Calculated properties

| compound | space group | system | method | remark | result |
|---|---|---|---|---|---|
| BN | - | (110) film, about 8 Å thick, with Ga for the outermost B | PBEsol | - | mean NN distance 1.609 Å; out-of-plane distance between the outermost atoms 7.085 Å; distance from a substituted site to the nearest host atom in the film 1.898 Å |
| ZrVN2 | R-3m | (10-10) surface, 5.4 Å film | r²SCAN | - | mean NN distance 2.016 Å; extent of the slab's atomic coordinates along the surface normal 4.609 Å; minimum atomic pair distance r$_{min}$ 1.863 Å |
| Pb5S3Se2 | R-3m | (11-20) surface, 6.3 Å film | PBEsol | - | mean NN distance 2.780 Å; extent of the slab's atomic coordinates along the surface normal 4.162 Å; minimum atomic pair distance r$_{min}$ 2.626 Å |
| Ti$_{3}$MoN$_{2}$(010) surface | Imm2, orthorhombic | 8.3 Å film | r²SCAN | - | mean NN distance 2.021 Å; extent of the slab's atomic coordinates along the surface normal 6.499 Å; minimum atomic pair distance r$_{min}$ 1.958 Å |
| LaNi$_{2}$Ge$_{2}$(100) surface | I4/mmm, tetragonal | 4.2 Å film | PBEsol | - | mean NN distance 2.406 Å; extent of the slab's atomic coordinates along the surface normal 2.586 Å; minimum atomic pair distance r$_{min}$ 2.345 Å |
| B1 silver(I) chloride(001) surface | - | 8.4 Å film | PBE | - | mean NN distance 2.775 Å; extent of the slab's atomic coordinates along the surface normal 5.721 Å; minimum atomic pair distance r$_{min}$ 2.746 Å |
| Nb$_{2}$CN(11$\bar{2}$0) surface | R$\bar{3}$m, rhombohedral | 7.8 Å film | PBEsol | - | mean NN distance 2.098 Å; extent of the slab's atomic coordinates along the surface normal 6.346 Å; minimum atomic pair distance r$_{min}$ 2.072 Å |
| MoOS | Cmmm | (100) surface, 10.4 Å film | PBE | - | mean NN distance 2.071 Å; extent of the slab's atomic coordinates along the surface normal 9.381 Å; minimum atomic pair distance r$_{min}$ 1.837 Å |
| LaCuOSe (lanthanum copper oxyselenide) | P4/nmm, tetragonal | (100) slab, 6.0 Å film | r²SCAN | - | mean NN distance 2.330 Å; extent of the slab's atomic coordinates along the surface normal 4.384 Å; minimum atomic pair distance r$_{min}$ 2.253 Å |
| Ta$_{2}$WMo$_{2}$(100) surface | C2/m, monoclinic | 13.0 Å film | PBEsol | - | mean NN distance 2.643 Å; extent of the slab's atomic coordinates along the surface normal 11.31 Å; minimum atomic pair distance r$_{min}$ 2.537 Å |
| PdNi$_{2}$(101) surface | I4/mmm, tetragonal | 5.2 Å film | PBE | - | mean NN distance 2.461 Å; extent of the slab's atomic coordinates along the surface normal 3.778 Å; minimum atomic pair distance r$_{min}$ 2.384 Å |
| Hg2SeTe | P3m1 | (11-20) surface, 8.9 Å film | LDA | - | mean NN distance 2.631 Å; extent of the slab's atomic coordinates along the surface normal 7.393 Å; minimum atomic pair distance r$_{min}$ 2.571 Å |
| ordered GaP$_{0.25}$As$_{0.5}$Sb$_{0.25}$(010) surface | Cm, monoclinic | 6.2 Å film | PBE | - | mean NN distance 2.454 Å; extent of the slab's atomic coordinates along the surface normal 4.894 Å; minimum atomic pair distance r$_{min}$ 2.343 Å |
| CsICl$_{2}$ (caesium dichloroiodide) | R$\bar{3}$m, rhombohedral | (11$\bar{2}$0) slab, 9.0 Å film | LDA | - | mean NN distance 2.764 Å; extent of the slab's atomic coordinates along the surface normal 6.206 Å; minimum atomic pair distance r$_{min}$ 2.532 Å |
| TaPO$_{5}$(100) surface | P4/nmm, tetragonal | 9.7 Å film | PBEsol | - | mean NN distance 1.632 Å; extent of the slab's atomic coordinates along the surface normal 9.155 Å; minimum atomic pair distance r$_{min}$ 1.471 Å |
| TiNiSi$_{2}$(100) surface | Pmn2$_{1}$, orthorhombic | 7.6 Å film | PBEsol | - | mean NN distance 2.379 Å; extent of the slab's atomic coordinates along the surface normal 5.942 Å; minimum atomic pair distance r$_{min}$ 2.291 Å |
| Pb (metallic lead) | - | (0001) film, about 15 Å thick, with Sn for the outermost Pb | PBEsol | - | mean NN distance 3.341 Å; out-of-plane distance between the outermost atoms 11.20 Å; distance from a substituted site to the nearest host atom in the film 3.316 Å |
| PtNiGe$_{2}$(010) surface | Pmc2$_{1}$, orthorhombic | 18.2 Å film | PBE | - | mean NN distance 2.420 Å; extent of the slab's atomic coordinates along the surface normal 16.73 Å; minimum atomic pair distance r$_{min}$ 2.394 Å |
| ordered Mg$_{0.75}$Cd$_{0.25}$ | - | (10-11) film, about 7 Å thick, with Hg for the outermost Cd | PBEsol | - | mean NN distance 2.933 Å; out-of-plane distance between the outermost atoms 6.779 Å; distance from a substituted site to the nearest host atom in the film 2.885 Å |
| AgO | P21/c | (001) surface, 8.1 Å film | r²SCAN | - | mean NN distance 2.057 Å; extent of the slab's atomic coordinates along the surface normal 7.237 Å; minimum atomic pair distance r$_{min}$ 2.001 Å |
| Hf2S3O | P21 | (001) surface, 19.7 Å film | PBE | - | mean NN distance 2.264 Å; extent of the slab's atomic coordinates along the surface normal 19.09 Å; minimum atomic pair distance r$_{min}$ 1.977 Å |
| MoNi(101) surface | P4/mmm, tetragonal | 6.4 Å film | PBEsol | - | mean NN distance 2.560 Å; extent of the slab's atomic coordinates along the surface normal 4.168 Å; minimum atomic pair distance r$_{min}$ 2.554 Å |
| Ba$_{2}$PdO$_{3}$(100) surface | Immm, orthorhombic | 3.9 Å film | PBE | - | mean NN distance 2.213 Å; extent of the slab's atomic coordinates along the surface normal 2.660 Å; minimum atomic pair distance r$_{min}$ 2.082 Å |
| YInN2 | P4/mmm | (110) surface, 7.2 Å film | PBEsol | - | mean NN distance 2.321 Å; extent of the slab's atomic coordinates along the surface normal 4.757 Å; minimum atomic pair distance r$_{min}$ 2.281 Å |
| ordered In$_{0.6}$Al$_{0.4}$P$_{0.6}$As$_{0.4}$(11$\bar{2}$0) surface | R3m, rhombohedral | 4.1 Å film | PBE | - | mean NN distance 2.442 Å; extent of the slab's atomic coordinates along the surface normal 2.970 Å; minimum atomic pair distance r$_{min}$ 2.307 Å |
| B2 VMn(110) surface | - | 6.0 Å film | LDA | doubtful | mean NN distance 2.386 Å; extent of the slab's atomic coordinates along the surface normal 3.953 Å; minimum atomic pair distance r$_{min}$ 2.346 Å |
| monoclinic AlCl₃ | C2/m | nanosheet, layer number N = 1 | r2SCAN+D3(BJ) | - | mean NN distance 2.319 Å; out-of-plane distance between the outermost atoms 2.651 Å; unit cell dimension a 5.918 Å |
| ferroelectric LiTaO3 | R3c | (11-20) surface, 7.7 Å film | PBEsol | - | mean NN distance 1.904 Å; extent of the slab's atomic coordinates along the surface normal 7.620 Å; minimum atomic pair distance r$_{min}$ 1.794 Å |
| TiPt | - | (100) film, about 9 Å thick, with Ni for the outermost Pt | PBE | - | mean NN distance 2.566 Å; out-of-plane distance between the outermost atoms 6.726 Å; distance from a substituted site to the nearest host atom in the film 2.476 Å |
| hexagonal Laves phase YOs$_{2}$(10$\bar{1}$0) surface | - | 13.6 Å film | r²SCAN | - | mean NN distance 2.685 Å; extent of the slab's atomic coordinates along the surface normal 12.46 Å; minimum atomic pair distance r$_{min}$ 2.429 Å |
| rock-salt scandium mononitride(001) surface | - | 11.3 Å film | PBE | - | mean NN distance 2.208 Å; extent of the slab's atomic coordinates along the surface normal 8.935 Å; minimum atomic pair distance r$_{min}$ 2.185 Å |
| PtPdGeSi | Pmn21 | (100) surface, 5.4 Å film | PBE | - | mean NN distance 2.434 Å; extent of the slab's atomic coordinates along the surface normal 3.674 Å; minimum atomic pair distance r$_{min}$ 2.387 Å |